Calculated properties

Ru7B3 (space group P63mc), at 300 K
functional: r²SCAN
phonon frequency below which 50% of the heat is carried: 75 1/cm
phonon frequency below which 90% of the heat is carried: 167 1/cm

SrMgGe2O6 (space group C2/c), at 300 K
functional: r²SCAN
phonon frequency below which 50% of the heat is carried: 59 1/cm
phonon frequency below which 90% of the heat is carried: 222 1/cm

In3AsTe3 (space group Cm), at 300 K
functional: r2SCAN+rVV10
phonon frequency below which 50% of the heat is carried: 35 1/cm
phonon frequency below which 90% of the heat is carried: 60 1/cm

Be2SnGeP4 (space group I-4), at 600 K
functional: r²SCAN
phonon frequency below which 50% of the heat is carried: 68 1/cm
phonon frequency below which 90% of the heat is carried: 130 1/cm

MnTiVSe4 (space group Cm), at 600 K
functional: r²SCAN
phonon frequency below which 50% of the heat is carried: 53 1/cm
phonon frequency below which 90% of the heat is carried: 124 1/cm

BaSrMgAs2 (space group Cmc21), temp. 300 K
functional: r2SCAN+rVV10
phonon frequency below which 50% of the heat is carried: 38 1/cm
phonon frequency below which 90% of the heat is carried: 98 1/cm

K3Y(BO3)2 (space group Pnnm), temp. 300 K
functional: r²SCAN
phonon frequency below which 50% of the heat is carried: 88 1/cm
phonon frequency below which 90% of the heat is carried: 257 1/cm

SrAcAl3O7 (space group Cmm2), at 300 K
functional: r²SCAN
phonon frequency below which 50% of the heat is carried: 51 1/cm
phonon frequency below which 90% of the heat is carried: 297 1/cm

Sc2CF2 (space group R-3m), temp. 300 K
functional: r2SCAN+rVV10
phonon frequency below which 50% of the heat is carried: 116 1/cm
phonon frequency below which 90% of the heat is carried: 238 1/cm

ZnMnF6 (space group P-31c), at 300 K
functional: r2SCAN+U
phonon frequency below which 50% of the heat is carried: 58 1/cm
phonon frequency below which 90% of the heat is carried: 158 1/cm

hexagonal YGaO3 (space group P63cm), temp. 300 K
functional: r²SCAN
phonon frequency below which 50% of the heat is carried: 66 1/cm
phonon frequency below which 90% of the heat is carried: 144 1/cm

CuGa5Se8 (space group P-42m), at 600 K
functional: r²SCAN
phonon frequency below which 50% of the heat is carried: 38 1/cm
phonon frequency below which 90% of the heat is carried: 79 1/cm

BaCa2Sb2 (space group P-3m1), temp. 300 K
functional: r2SCAN+rVV10
phonon frequency below which 50% of the heat is carried: 47 1/cm
phonon frequency below which 90% of the heat is carried: 74 1/cm

Cu2MgO4 (space group I41/a), at 600 K
functional: r²SCAN
phonon frequency below which 50% of the heat is carried: 78 1/cm
phonon frequency below which 90% of the heat is carried: 335 1/cm

Ag2AlBO4 (space group I-4), temp. 300 K
functional: r²SCAN
phonon frequency below which 50% of the heat is carried: 63 1/cm
phonon frequency below which 90% of the heat is carried: 366 1/cm

CsPdTe (space group C2/m), temp. 300 K
functional: r2SCAN+rVV10
phonon frequency below which 50% of the heat is carried: 28 1/cm
phonon frequency below which 90% of the heat is carried: 144 1/cm